Computed values

1. KBaHgBi in F-43m, cubic: PET-MAD-S 1.6 (machine-learned potential) longitudinal speed of sound in a polycrystal 2.524 km/s, transverse speed of sound in a polycrystal 1.475 km/s, elastic Debye temperature 145.2 K
2. LaYBi2 in R-3m, rhombohedral, +1% biaxial strain in the (10-10) plane: HSE calculated band gap 0.00 eV
3. Pb4SSeTe2 in R-3m, rhombohedral: r²SCAN volume 31.3 Å³ per atom
4. BePb4SSe4 in R3m, rhombohedral: optB88-vdW electron effective mass 0.69 electron masses
5. Cd2Al in P-62m, hexagonal: GGA-PBEsol lowest optical phonon at the zone centre (negative if imaginary) 28.25 cm⁻¹
6. Pb5SSe4 in C2/m, monoclinic: r2SCAN+rVV10 volume 28.4 Å³ per atom
7. Sc5C3N in P63mc, hexagonal, +1.5% shear strain between [0001] and [1-100]: r²SCAN mean distance to the nearest neighbour 2.136 Å, shortest distance from Sc to its first shell of neighbours 2.058 Å, longest distance from Sc to its first shell of neighbours 2.322 Å
8. Sr3CaSO3 in Amm2, orthorhombic: MACE-MPA-0+D3(BJ) (machine-learned potential) highest zone-centre vibration of the computed cell 373.8 cm⁻¹
9. AgZnInS3 in Cm, monoclinic: HSE calculated smallest direct gap 1.584 eV
10. Al4BAs5 in R3m, rhombohedral, on the lattice of Al4BP5: r²SCAN calculated band gap 0.95 eV
11. Na4BaSr3As4 in P-43m, cubic: CAM-B3LYP energy of mixing from NaSrAs and NaBaAs in the F-43m structure 5.899 meV/atom
12. LaYO2F2 in P4mm, tetragonal: GGA-PBEsol mean electronic relative permittivity 3.572, long-wavelength refractive index (mean over directions) 1.890, birefringence (extraordinary less ordinary index) -0.122
13. Y2HfGa5 in I4mm, tetragonal: vdW-DF3-opt1 (remark: doubtful: it includes the strain energy of another functional's geometry) formation energy -0.56 eV per atom
14. Cd3ZnSe4 in Cm, monoclinic: GGA-PBEsol electron effective mass 0.06 electron masses
15. SbF3 in Ama2, orthorhombic: G0W0+BSE binding energy of the lowest direct exciton 1.191 eV, energy of the lowest bright exciton 6.035 eV, refractive index at 589 nm with excitons 1.755; vs measured: refractive index = 1.62 (at 589 nm, middle principal value)
16. InAl2P3 in I-4m2, tetragonal, at 2 GPa: r²SCAN lattice constant a 3.936 Å, lattice constant c 16.72 Å, density 3.356 g/cm³, mean distance to the nearest neighbour 2.386 Å, shortest distance from P to its first shell of neighbours 2.358 Å, longest distance from P to its first shell of neighbours 2.509 Å
17. KTl2InBr4 in P2/m, monoclinic, -0.8% biaxial strain in the (100) plane: PBE0 calculated band gap 3.11 eV
18. Sc3AlC in P63/mmc: r2SCAN+rVV10 density of states within about 0.2 eV of the Fermi level 0.288 states/eV per atom
19. GaO in Immm, at 4 GPa: PET-OMAD-S (machine-learned potential) volume 13.0 Å³ per atom
20. Ta2Mo4C3N3 in P3m1: r²SCAN resistivity from phonons at 300 K (in the basal plane) 19.70 μΩ cm, resistivity from phonons at 300 K (along c) 672.5 μΩ cm, electron-phonon coupling constant λ 0.487, electrons' mean free path at 300 K 6.680 nm
21. CdHg3ZnTe5 in R3m, rhombohedral: HISS+SOC calculated smallest direct gap 0.353 eV
22. Pb3ZnS4 in P4/mmm, tetragonal: HSE (remark: without LO-TO splitting) highest zone-center phonon 324 cm⁻¹
23. InGa3P3Sb in Pm, monoclinic: r²SCAN volume 23.7 Å³ per atom
24. BaAl2O4 in Ama2, orthorhombic, +2% biaxial strain in the (001) plane, other dimensions held: MACE-MPA-0 (machine-learned potential) energy relative to the unstrained cell 7.908 meV/atom, mean in-plane stress, positive in tension 3.890 GPa